Computed values

spinel Al₂MgSe₄ was studied in r2SCAN0, where its theoretical band gap equals 3.56 eV.